- P-doped SiGe (F-43m, 3.7×10²⁰ cm⁻³, 1.56% of Ge sites substituted), non-SOC calculation, ordered alloy host at its undoped r2SCAN lattice constants, periodic neutral impurity array: LAK on r²SCAN geometries (remark: not checked against measurements) energy separation of the L valley from the lowest conduction band minimum in the undoped crystal 0.451 eV
- dissociation of adsorbed CH2CH2OH into adsorbed CH2CHOH and H on Ru(0001): RPBE//rev-vdW-DF2 (remark: not checked against measurements) surface reaction energy ΔE, each adsorbate in its own cell -0.23 eV
- gas-phase dissociative electron attachment e⁻ + GaMe(AsH3) → Ga(AsH3)⁻ + CH3: ωB97M-V//ωB97X-D3(BJ) (remark: not checked against measurements) thermodynamic energy threshold E_thr at 0 K 2.36 eV
- bare W(110) surface versus an amorphous Si3N4 surface with 4.3 NH2 per nm² and 4.3 NH per nm², initial uptake of tetrakis(ethylmethylamido)hafnium after the inhibitor (dimethylamino)trimethylsilane (100 Pa; a full layer wherever it stays), under 10 Pa of precursor: transition-state theory on rev-vdW-DF2//r²SCAN+rVV10 (no better than guessing on published processes) (remark: this method missed its lab check on sticking probabilities; first steps on ideal surfaces, not a film's selectivity; one patch of a glass that a learned potential made; the slab has a lower form; this approach missed its lab check on selectivity; uptake on W(110) may be too high) log10 of the ratio of the uptake rate on W(110) to that on Si3N4 at 150 °C -16.7, log10 of the ratio of the uptake rate on W(110) to that on Si3N4 at 250 °C -14.0, log10 of the ratio of the uptake rate on W(110) to that on Si3N4 at 350 °C -12.1
- m-hafnium(IV) oxide, As at the Hf position (As(Hf)), charge 0, spin 1/2, about C1 symmetry, nucleus: O with 3 Hf at 2.12 to 2.19 Å, 2.46 Å from the atom with the most spin: DFT-HSE06 (remark: this charge is never the stable one) ¹⁷O A-tensor eigenvalue of smallest magnitude -40.1 MHz, oxygen-17 hyperfine interaction tensor eigenvalue with the middle absolute value -40.3 MHz, principal component of A(¹⁷O) with the largest absolute value -103 MHz, core correction A_1c to the ¹⁷O Fermi-contact hyperfine coupling 17.2 MHz
- SiI3OCH3 adsorbed on the Si-terminated NbSi2(10-12) surface: optB88-vdW//rev-vdW-DF2 (remark: the same calculation in rev-vdW-DF2 missed its lab check) adsorbate binding energy (negative = attractive) -0.89 eV, formation energy referenced to gas-phase CH4, H2O, SiH4, HI and H2 -2.78 eV
- one Na atom on free-standing monolayer h-BN with a six-atom hole (one ring): RPBE on r²SCAN+rVV10 geometries (remark: the same calculation in r2SCAN+rVV10 missed its lab check) E_bind at the most favourable binding site, free-atom reference, positive when bound 2.81 eV, energy at the most stable site relative to an adatom on the pristine sheet -2.83 eV
- PtF6 adsorbed on Si-terminated PtSi(011) (axes b < a < c): optB88-vdW//rev-vdW-DF2 (remark: the same calculation in rev-vdW-DF2 missed its lab check on binding energies; some starts fell apart, so it may be short-lived) G_ads (harmonic), 10 Pa, 200 °C -5.34 eV, G_ads (harmonic), 10 Pa, 300 °C -5.09 eV, G_ads (harmonic), 10 Pa, 400 °C -4.84 eV
- hafnium zirconate in P-1, Ti interstitial (Ti(i)), ordered alloy: DFT-HSE06 (remark: a lower state may be missing; a further charge may be stable; this method missed its lab check) highest stable charge state 4 e, lowest value of q among the stable charge states 0.00 e
- amorphous oxide of In and Ga in the atomic ratio 1:1, O atom (bonded to 2 In and 1 Ga at 1.83 to 2.13 Å), quenched, defect-free, sample ID 2: LAK on r²SCAN geometries (remark: such values missed their lab check; a learned potential made the glass) ¹⁷O quadrupolar coupling constant C_Q 5.17 MHz
- barium–gold neutral-atom pair in isolation, zero of energy at infinitely separated atoms, lowest electronic state obtained: scalar-relativistic CCSD(T) (remark: not checked against measurements) interaction potential at an internuclear distance of 1.6 Å 25.51 eV, interaction potential at an internuclear distance of 1.8 Å 10.21 eV, interaction potential at an internuclear distance of 2 Å 3.196 eV, interaction potential at an internuclear distance of 2.2 Å -0.086 eV, interaction potential at an internuclear distance of 2.4 Å -1.656 eV
- gaseous TiCl3(NH2), name: amidotrichlorotitanium: binary-encounter-Bethe (BEB) theory on Hartree-Fock orbitals with an ωB97M-V threshold (remark: not checked against measurements; Hartree-Fock's electronic state may differ from DFT's) total electron ionization cross section at 12 eV 0.161 Å², total electron ionization cross section at 15 eV 1.39 Å², total electron ionization cross section at 20 eV 4.90 Å², total electron ionization cross section at 30 eV 9.58 Å², total electron ionization cross section at 50 eV 13.4 Å², total electron ionization cross section at 70 eV 14.3 Å²
- the gas-phase dissociative ionization e⁻ + IrCp(CO)2 → IrCp(CO)⁺ + CO + 2 e⁻: ωB97M-V//ωB97X-D3(BJ) (remark: not checked against measurements; far from the other functionals) thermodynamic energy threshold E_thr at 0 K 9.69 eV
- the gas-phase ion-pair formation e⁻ + Rh(NH2)(OAc)2 → Rh(OAc)2⁺ + NH2⁻ + e⁻: PBE0-D3(BJ)//ωB97X-D3(BJ) (remark: not checked against measurements; a ground state's spin is unsure) thermodynamic energy threshold E_thr at 0 K 9.80 eV
- amorphous SiO2 with 4.1 OH per nm², (cyclopentadienyl)tris(dimethylamido)hafnium adsorbed on a full inhibitor layer of pivalic acid (bound by tBuCOOH + OH* → C5H9O2* + H2O; 2.8 per nm²), 1.45 nm² cell: transition-state theory on rev-vdW-DF2//r²SCAN+rVV10 (remark: not checked against measurements; one patch of a glass that a learned potential made; the slab has a lower form; with estimated vibrations) Arrhenius desorption activation energy of the intact molecule at 250 °C 0.72 eV, log10 of the molecular desorption rate constant in s⁻¹ at 150 °C 10.5, log10 of the molecular desorption rate constant in s⁻¹ at 250 °C 12.2
- W-substituted R3m InGaZnO4 (In-site fraction 6.25%, dopant density 7.7×10²⁰ cm⁻³), crystal with Ga and Zn in separate layers, periodic array of neutral dopants, at the undoped r2SCAN lattice, site symmetry 3m, no spin-orbit coupling: TASK on r²SCAN geometries (remark: the same calculation in HSE06 missed its lab check; dopant states pin the Fermi level, so the carrier count is an estimate) shift of the absorption onset to higher energy on filling the rigid bands of the undoped host with as many electrons 0.416 eV, m*_opt (undoped host, rigid bands, same electron concentration) 0.326 m_e, unscreened Drude plasma frequency of the pure host with equivalent rigid-band electron doping 0.901 eV
- zinc- and tungsten-doped TiO2 anatase (1 Zn and 1 W in place of titanium in 8 formula units), space group P-42m, lowest-energy configuration sampled, fully relaxed at zero pressure, a ≤ b in the parent anatase frame: DFT (LDA) (remark: not checked against measurements) lattice constant a 3.744 angstrom, unit-cell dimension b 3.744 angstrom, unit cell parameter c 9.664 angstrom, cell volume per formula unit 33.86 Å^3
- a-InGaZnO4 (low density, 5.53 g/cc), O atom (bonded to 3 Ga; 2.83 Å from the defect) at interstitial H (charge +1; as a hydroxyl; nearest metals Ga at 2.4 Å, In at 2.7 Å, Ga at 2.8 Å, Zn at 2.9 Å and In at 3.5 Å): DFT-r2SCAN (remark: not checked against measurements; a learned potential made the glass; without the cell's charged background, about 0.2 eV higher per unit of positive charge; with the core hole its sign may differ) O 1s binding energy shift without final-state effects, relative to the O average in the defect-free film 0.37 eV, O 1s binding energy shift in the initial-state approximation, relative to the same atom without the defect -0.03 eV
- GaAs (F-43m) with Be on 3.7% of the Ga sites (8.1×10²⁰ cm⁻³), periodic array of neutral dopants, at the undoped r2SCAN lattice, no spin-orbit coupling: LAK on r²SCAN geometries (remark: the same calculation in HSE06 missed its lab check) calculated bandgap shift upon doping, measured between the host-like band edges 0.011 eV
- gaseous Zn(OH)(Me-amd), name: (N,N'-dimethylacetamidinato)(hydroxo)zinc: ωB97M-V without VV10//ωB97X-D3(BJ) (remark: not checked against measurements) static isotropic electronic polarizability α_iso 14.0 Å^3
- splitting of chemisorbed SiCl3F into adsorbed SiCl3 and a fluorine adatom on Si-terminated TaSi2(10-12): harmonic transition-state theory on r²SCAN+rVV10//rev-vdW-DF2 (remark: the same calculation in rev-vdW-DF2 missed its lab check on barriers; the saddle is mainly another motion than the bond's breaking) log10 k_f(200 °C) in s⁻¹ 4.8, log10 k_f(300 °C) in s⁻¹ 6.1, log10 k_f(400 °C) in s⁻¹ 6.9, common logarithm of the rate constant of the back reaction in s⁻¹ per site, at 300 °C and unit coverages 3.0, log10 of the fraction of gas-phase collisions with the surface that lead to reaction at 300 °C -6.9
- calcium- and zirconium-codoped wurtzite AlN, with 16.7% and 16.7% of cation sites occupied, respectively, (0001) growth plane, +1% biaxial strain, disorder represented by a single quasi-random Al32Ca8Zr8N48 supercell: DFT-r2SCAN (remark: the same calculation in HSE06 missed its lab check) calculated band gap E_g (counting any defect levels) 1.90 eV
- (001) rs-SrO/rs-BaO SL, alternating 2 and 2 cation planes, zero stress: r²SCAN+rVV10 (remark: not checked against measurements) energy relative to 0.5 rock-salt SrO + 0.5 rock-salt BaO 59.7 meV per formula unit
- CO on Si0.5Ge0.5(100) with Si–OH and Ge–H on every dimer, arranged on alternate sides of the row, coverage 0.82 per nm², reacted: its C on 1 Ge and 1 Si, inserted into a surface bond, and in the surface 1 Ge-Si bond opened: RPBE-D3//r²SCAN+rVV10 (remark: not checked against measurements; one random arrangement of the alloy; other products may be lower) reactive adsorption energy from the gas (negative if exothermic) -0.30 eV